Q: What does ωB97X-D3(BJ) give for gaseous WPhCl5 (name: pentachloro(phenyl)tungsten)?
A: The Hirshfeld charge q(W) is 0.58 e, the Hirshfeld charge on the phenyl ligand is -0.08 e, the Hirshfeld q_min(Cl) is -0.13 e and the most positive chlorine Hirshfeld atomic charge is -0.08 e.

Q: What does ωB97X-D3(BJ) give for gaseous WF6⁻ (doublet, anion of: tungsten hexafluoride)?
A: The Hirshfeld charge q(W) is 0.68 e, the Hirshfeld q_min(F) is -0.29 e, the most positive fluorine Hirshfeld atomic charge is -0.27 e, the Hirshfeld spin density on W is 0.78, the min. Hirshfeld spin on one F atom is 0.03 and the maximum Hirshfeld spin population on a single F atom is 0.05.

Task: estimate the ωB97X-D3(BJ) result for gaseous WHCl2⁺ (triplet, cation of: dichlorohydridotungsten).
Answer: Hirshfeld charge q(W) 0.79 e, Hirshfeld charge q(H) -0.01 e, Hirshfeld atomic charge of each Cl 0.11 e, Hirshfeld spin density on W 1.96, Hirshfeld spin density on H 0.01 and Hirshfeld ρs per Cl atom 0.01

Q: What does ωB97X-D3(BJ) give for gaseous WF3⁺ (singlet, cation of: tungsten trifluoride) (remark: a ground state's spin is unsure)?
A: The Hirshfeld charge q(W) is 1.15 e and the Hirshfeld atomic charge of each F is -0.05 e.

Task: estimate the ωB97X-D3(BJ) result for gaseous WCl2(NH2)⁺ (triplet, cation of: amidodichlorotungsten) (remark: a ground state's spin is unsure).
Answer: Hirshfeld charge q(W) 0.75 e, Hirshfeld atomic charge of each Cl 0.03 e, total Hirshfeld charge of the coordinated NH2 group 0.19 e, Hirshfeld spin density on W 1.82, Hirshfeld ρs per Cl atom 0.11 and Hirshfeld spin population of the amido group -0.03

Task: estimate the ωB97X-D3(BJ) result for gaseous WCl4 (name: tungsten tetrachloride).
Answer: Hirshfeld charge q(W) 0.48 e, Hirshfeld atomic charge of each Cl -0.12 e, Hirshfeld spin density on W 1.49 and Hirshfeld ρs per Cl atom 0.13

Q: What does ωB97X-D3(BJ) give for gaseous W(SiMe3)F5 (name: pentafluoro(trimethylsilyl)tungsten)?
A: The Hirshfeld charge q(W) is 0.79 e, the Hirshfeld charge on the trimethylsilyl ligand is 0.15 e, the Hirshfeld q_min(F) is -0.20 e and the most positive fluorine Hirshfeld atomic charge is -0.18 e.

Task: estimate the ωB97X-D3(BJ) result for gaseous W(NO)⁻ (triplet, anion of: nitrosyltungsten) (remark: a ground state's spin is unsure).
Answer: Hirshfeld charge q(W) -0.41 e, Hirshfeld charge on the nitrosyl ligand -0.59 e, Hirshfeld spin density on W 2.43 and Hirshfeld spin population on the nitrosyl ligand -0.43

Task: estimate the ωB97X-D3(BJ) result for gaseous WOF⁻ (triplet, anion of: fluorooxotungsten) (remark: a ground state's spin is unsure).
Answer: Hirshfeld charge q(W) -0.17 e, Hirshfeld charge q(O) -0.49 e, Hirshfeld charge q(F) -0.35 e, Hirshfeld spin density on W 2.05, Hirshfeld spin density on O -0.06 and Hirshfeld spin density on F 0.01